Calculated properties

| crystal | space group | case | functional | remark | result |
|---|---|---|---|---|---|
| beta-Ga₂O₃ | - | Au_{Ga}, on the Ga site with 6 O neighbours at a mean 2.00 Å, net spin 1 μB at charge +1 and 0 μB at charge 0 | DFT (r2SCAN) | the host also self-traps holes; from an extrapolated curve; such barriers missed their lab check, and real ones can be far lower | classical capture barrier from the configuration-coordinate curves (hole capture at charge 0) 0.05 eV |
| P-substituted GaN (P63mc, N-site dopant fraction 2.78%, dopant concentration 1.2×10²¹ cm⁻³) | - | periodic array of neutral dopants, at the undoped r2SCAN lattice, no spin-orbit coupling | HSE06 on r2SCAN geometries | not checked against measurements | shift of the conduction band edge on doping (aligned at the host's cores) 0.076 eV; spectral weight kept by the conduction band edge 96 %; share of the conduction band edge on P 1.0 % |
| perovskite SrZrO3 with 6 Hf for Zr in 8 formula units | - | one quasi-random cell, stress-free, space group P21/m, pseudocubic axes a ≤ b ≤ c | PBEsol on r2SCAN+rVV10 geometries | not checked against measurements | mean Born effective charge of Zr along a 5.96 e; mean Born effective charge of Zr along b 5.73 e; mean Born effective charge of Zr along c 5.84 e; mean Born effective charge of O along a -2.75 e; mean Born effective charge of O along b -2.76 e; mean Born effective charge of O along c -2.76 e |
| Ir(100) surface with adsorbed 1,3-cyclohexadiene | - | 1.86 nm² cell, chd: 1,3-cyclohexadiene | RPBE//rev-vdW-DF2 | not checked against measurements | mean adsorption energy per adsorbate (negative if bound) (0.5 per nm²) -1.40 eV; mean adsorption energy per adsorbate (negative if bound) (1.1 per nm²) -1.35 eV; mean adsorption energy per adsorbate (negative if bound) (1.6 per nm²) -1.29 eV; mean adsorption energy per adsorbate (negative if bound) (2.1 per nm²) -1.23 eV; mean adsorption energy per adsorbate (negative if bound) (2.7 per nm²) -1.05 eV |
| amorphous Ta2O5 with 4.7 OH per nm² | - | C atom (bonded to 3 H and C) of intact adsorbed acetic acid, coverage 0.79 per nm² | r2SCAN ΔSCF on r2SCAN+rVV10 geometries | not checked against measurements; one small patch, and a learned potential made the glass; the surface is metastable, as it has a lower form; at best metastable, as a reacted form is lower | core-level C 1s binding-energy shift (relative to C bonded to 3 H and C in gaseous AcOH) -1.08 eV; initial-state part of the C 1s shift (relative to C bonded to 3 H and C in gaseous AcOH) 0.21 eV; final-state (screening) part of the C 1s shift (relative to C bonded to 3 H and C in gaseous AcOH) -1.29 eV |
| reactant complex of the gas-phase ligand exchange BHBr2 + BH3 → BH2Br + BH2Br | - | singlet | ωB97X-D3(BJ) | - | entropy at 298 K and 1 bar relative to the separated reactants -156.3 J/(mol K); B-B distance (additional bond between the two reactants) 1.76 Å; B-B Mayer bond order (additional bond between the two reactants) 0.46; H-B distance (additional bond between the two reactants) 1.31 Å; H-B Mayer bond order (additional bond between the two reactants) 0.47; total Hirshfeld charge on the first reactant's atoms 0.00 e |
| pristine (001) facet of m-HfO₂ | - | Cl atom (bonded to Ta, and to Hf of the surface; Cl-Ta 2.41 Å, Cl-surface Hf 2.79 Å) of intact adsorbed TaCl5, coverage 0.95 per nm² | PBEsol ΔSCF on r2SCAN+rVV10 geometries | its lab check passed, but had no case like this; the surface is metastable, as it has a lower form; at best metastable, as a reacted form is lower | core-level Cl 2p3/2 binding energy (from the vacuum level of the adsorbate-free surface, calibrated to one measured line) 205.18 eV |
| Si(111)-(2×2) adatom/rest-atom model + 7.8 HCl/nm² (adsorbed on the bare surface) | - | 1.53 nm² cell | r2SCAN+rVV10 | a rebuilt layer, which a real surface needn't reach; this method missed its lab check on level shifts | highest occupied level of the slab's upper half (relative to vacuum) -5.84 eV; lowest unoccupied level of the slab's upper half (relative to vacuum) -4.48 eV |
| wurtzite GaN | P6₃mc, #186 | B_{Ga}-Be_{Ga} associate, charge 0, spin 1/2, about Cs symmetry, nucleus: N with 1 B at 1.60 Å and 2 Ga at 2.01 Å, with the most spin | PBEsol on HSE06 geometries | - | isotropic ¹⁴N hyperfine coupling a 21.4 MHz; axial ¹⁴N hyperfine coupling b (A∥ = a + 2b) 30.2 MHz; quadrupole coupling eQVzz/h of ¹⁴N 2.72 MHz; net spin on the atom (in its Voronoi cell) 0.648 electrons |
| an O vacancy near the interface of amorphous La2O3 on amorphous HfO2 | - | 0.5 Å into the amorphous La2O3 from interface 1, at a site bonded to 1 Hf + 3 La | DFT (r2SCAN) | one site in one model; shallow levels aren't counted; a lower structure may be missing | stable charge with the Fermi level at the VBM of amorphous La2O3 2 e; stable charge with the Fermi level at the CBM of amorphous La2O3 -1 e |
| zinc-blende Si₀.₅Ge₀.₅ | - | P_{Ge}-Oᵢ associate, an ordered alloy, charge 0, spin 1/2, about Cs symmetry, nucleus: Ge with 4 Si at 2.40 to 2.41 Å, 7.86 Å from the atom with the most spin, mean of 4 alike | r2SCAN on HSE06 geometries | this charge is never the stable one; probably depends on the cell's size; sensitive to the k-mesh | net spin on the atom (in its Voronoi cell) 0.009 electrons |
| the reaction Rh(cod)(Cp)* → Rh(cyclo[CCHCHCHCH])(cod)* + H* on Rh(111) precovered with 7.6 O per nm² | - | 1.57 nm² cell, cod: 1,5-cyclooctadiene | optB88-vdW//rev-vdW-DF2 | the same calculation in rev-vdW-DF2 missed its lab check on clean surfaces' barriers; the layer has a lower arrangement that the search missed; the layer rearranges into a higher form than its reference, and a lower one may exist; the search may have missed a lower arrangement of the layer | energy of the transition state less that on the clean surface, both relative to the gas 0.10 eV |
| reaction COH* → OH* + C* on Si-terminated ZrSi₂(021) (axes c < a < b) | - | - | harmonic transition-state theory on r2SCAN+rVV10//rev-vdW-DF2 | the same calculation in rev-vdW-DF2 missed its lab check on barriers | log10 of the forward rate constant in s⁻¹ (200 °C) 8.5; log10 of the forward rate constant in s⁻¹ (300 °C) 9.1; log10 of the forward rate constant in s⁻¹ (400 °C) 9.6; log10 of the backward rate constant in s⁻¹ (300 °C, per site at unit coverages) -9.9 |
| the reaction CoCl2* → CoCl* + Cl* on Si-terminated CoSi2(111) precovered with 5.4 CH3 per nm² | - | 1.12 nm² cell | rev-vdW-DF2 | this method puts whole depositions too far uphill; the surface itself rearranges; the layer rearranges into a lower form than its reference | reaction energy (each species adsorbed separately) -0.39 eV |
| Si dangling bond back-bonded to three N atoms near the Si₃N₄/GaN(1-100) interface | - | 5.0 Å into the amorphous Si3N4 from interface 2 | hybrid DFT (HSE06) | one site in one model; this method missed its lab check | effective correlation energy U (charge 0) -0.18 eV |
| interstitial H near the interface of amorphous Al2O3 on amorphous Si3N4 | - | 3.8 Å into the amorphous Si3N4 from interface 2, bonded to 1 N at charge +1, bonded to 1 Si at charge -1 | hybrid DFT (HSE06) | one site in one model; its rebonding leaves an atom further out short of a bond; the H stays a proton, with its electrons on the stack's own atoms; this method missed its lab check | isotropic Si-29 hyperfine coupling of the atom with the most spin (charge state 0) -1254.5 MHz |
| 4H-SiC | - | Moᵢ, 4H polytype, charge +2, spin 1, about Cs symmetry, nucleus: Mo with 6 C at 2.13 to 2.30 Å and 6 Si at 2.20 to 2.57 Å, part of the defect and with the most spin | PBEsol on HSE06 geometries | the ground state is unsure | net spin on the atom (in its Voronoi cell) 0.907 electrons |
| Mo | Im-3m, #229 | substitutional Al-S pair (both on Mo sites), 108-site supercell | RPBE on rescaled r2SCAN geometries | the same calculation in r2SCAN missed its lab check on indium's pairs in Cu and Ag; may not be converged with the k-mesh | binding energy (of the most stable configuration found, positive if they attract) 0.025 eV |
| tetragonal PbTiO₃ | P4mm, #99 | Se_{O}, on the 1b site with 1 Ti neighbours at a mean 1.76 Å | DD-RSH-CAM | an unsure finite-size correction | transition level above valence band (+6/+1) 0.90 eV; transition level below conduction band (+6/+1) 2.96 eV |
| O-site F in amorphous Ga-Zn mixed oxide ([Ga]:[Zn] = 1:1) | - | mean over 3 sites with 1 Ga + 3 Zn around the replaced O | hybrid DFT (HSE06) | a learned potential made the glass; not checked against measurements; some of its traps are shallow in r2SCAN, and may ionise in a larger cell | transition level below conduction band (+1/-1) -0.31 eV |
| AlH₃(N(CH₃)₃)(a) → AlH₂(N(CH₃)₃)(a) + H(a) over Ru (0001) at a Cl precoverage of 5.9 per nm² | - | 1.02 nm² cell | rev-vdW-DF2 | this method missed its lab check on clean surfaces' barriers; no saddle, as the path falls straight to the products; the top lies below the separated reactants or products | energy of the proposed path's top above the adsorbed reactant -0.03 eV; energy of the proposed path's top relative to the gas-phase reactant -3.51 eV |
| β-Si₃N₄ (0001) slab with 6.0 surface NH₂ and 6.0 surface NH per square nanometer | - | etch step (*N)2(*NH)SiF + HF(g) → (*N)2SiF2···*NH2 (HF adding across the Si-N back bond (to *NH), with a neighbouring group of the surface as the proton's relay), 1.50 nm² cell | transition-state theory on r2SCAN+rVV10 | this method missed its lab check on barriers; a higher saddle may lie on the way; other bonds change too | log10 of the rate of crossing the barrier in s⁻¹ (from the gas at 1 Torr, per free site, 250 °C) -3.3; log10 of the rate of crossing the barrier in s⁻¹ (from the gas at 1 Torr, per free site, 600 °C) -1.3; log10 of the rate constant of crossing the barrier in s⁻¹ (from the adsorbed state, 25 °C) -10.3; log10 of the rate constant of crossing the barrier in s⁻¹ (from the adsorbed state, 250 °C) -0.8; log10 of the rate constant of crossing the barrier in s⁻¹ (from the adsorbed state, 600 °C) 4.3 |
| amorphous In-Ga oxide (In:Ga = 1:1) | - | O atom (bonded to 2 In and 1 Ga; 3.56 Å from the defect) at an O vacancy (charge +2; the missing O was bonded to 4 In; nearest metals In at 2.1 Å, In at 2.2 Å, In at 2.2 Å, In at 2.2 Å and Ga at 3.4 Å) | LAK on r2SCAN geometries | such values missed their lab check; a learned potential made the glass | quadrupole coupling C_Q of ¹⁷O 5.81 MHz |
| B3 (zinc blende) GaN containing 18.8 at.% substitutional Mg (cation-site basis) and 6.25% compensating V_N (N-site basis) | - | stress-free, one quasi-random Ga39Mg9N45 cell | r2SCAN+rVV10 | - | effective coordination number of Ga 3.8; mean bond length of Ga 1.939 Å; effective coordination number of Mg 3.3; mean bond length of Mg 2.006 Å; effective coordination number of N 3.9; mean bond length of N 1.949 Å |
| reaction NiCl2* + Si* → NiCl* + SiCl* on Ni/Si-terminated NiSi(111) precovered with 2.6 Si per nm² | - | 1.16 nm² cell | harmonic transition-state theory on RPBE//rev-vdW-DF2 | it may split as it lands; may be too fast, as any rise to the separated fragments isn't counted | log10 of the forward rate constant in s⁻¹ (200 °C, per site at unit coverages) 8.0; log10 of the forward rate constant in s⁻¹ (300 °C, per site at unit coverages) 8.8; log10 of the forward rate constant in s⁻¹ (400 °C, per site at unit coverages) 9.3 |
| trimethylsilylated amorphous SiO₂ (2.1 OSiMe3 and 2.1 OH per nm²) | - | recoil ejection of Si(OH)2 from the surface, kick along the outward normal to the group Si(OH)2 as a whole, which has 2 Si-O bonds to the surface and whose Si lies 4.83 Å below the highest atom, 1.45 nm² cell at 0 K | DFT (r2SCAN) | not checked against measurements; a learned potential made the glass | frozen-atom removal energy (to take neutral Si(OH)2 far away with every atom frozen) 10.87 eV |
| tetragonal (P42/nmc) ZrO2 with Ce on 12.5% of the cation sites | - | clamped to the polar phase's (111) plane at 0% biaxial strain, in its own lowest orientation, one quasi-random Zr28Ce4O64 cell | HSE06 on r2SCAN+rVV10 geometries | not checked against measurements | highest filled level relative to the polar Pca21 film's (aligned at the anions) -0.18 eV; lowest empty level relative to the polar Pca21 film's (aligned at the anions) 0.08 eV |
| fluorinated α-Al2O3(0001), with 15.3 bridging F per nm² | - | recoil ejection of O from the surface, kick 25° from the outward normal at a random open azimuth to the O atom, which has 4 O-Al bonds to the surface and lies 2.07 Å below the highest atom, 1.37 nm² cell at 0 K, one trajectory after a recoil of 20.51 eV | r2SCAN molecular dynamics | - | magnetic moment within the O's atomic spheres (at 4.08 fs) 0.00 μB; magnetic moment within the O's atomic spheres (at 8.01 fs) 0.00 μB; magnetic moment within the O's atomic spheres (at 14.11 fs) 0.38 μB; magnetic moment within the O's atomic spheres (at 23.73 fs) 1.10 μB; magnetic moment within the O's atomic spheres (at 37.56 fs) 1.28 μB; magnetic moment within the O's atomic spheres (at 51.92 fs) 1.30 μB |
| cubic zinc-blende BeO with 41.7% of the cations substituted by Zn | - | stress-free, one quasi-random Be28Zn20O48 cell | r2SCAN+rVV10 | not checked against measurements | energy relative to the wurtzite phase -14.4 meV per formula unit |
| B4 ZnO | - | Na_{Zn}-V_{O} associate, net spin 1 μB at charge 0 and 0 μB at charge -1 | DD-r2SCAN | one charge is never the lowest (negative U); such values missed their lab check | emission width at 0 K (hole capture at charge -1) 0.41 eV |
| zinc-blende InP | F-43m | Ga on P's site, charge -1, spin 1/2, about C1 symmetry, nucleus: In with 1 Ga at 2.55 Å and 3 P at 2.57 to 2.62 Å, 2.55 Å from the atom with the most spin | r2SCAN on HSE06 geometries | the isotropic part lacks core polarization; in a test radical the isotropic part was over 25% off the all-electron value | isotropic ¹¹⁵In hyperfine coupling a 223 MHz; axial ¹¹⁵In hyperfine coupling b (A∥ = a + 2b) 25.1 MHz |
| amorphous Ga-Zn mixed oxide with a molar Ga-to-Zn ratio of 5:1 | - | O atom (bonded to 3 Ga; 3.00 Å from the defect) at an O vacancy with one H 4.0 Å away (charge +1; as H on metal; the missing O was bonded to 3 Ga; the metals nearest to the vacant site are Ga at 1.7 Å, Ga at 2.1 Å, Ga at 2.4 Å, Ga at 3.0 Å and Ga at 3.4 Å) | HSE06 on r2SCAN geometries | such values missed their lab check; a learned potential made the glass; includes a lasting rearrangement of the glass | quadrupole coupling C_Q of ¹⁷O 4.63 MHz |